With PBEsol+DMFT, we obtain for CoGaGe (P4/nmm) a largest screened d-shell local moment in the paramagnetic phase of 0.283 μB, a maximum short-time (τ = 0) d-shell moment of 1.374 μB and a ratio of the quasiparticle effective mass to the band mass of 1.471.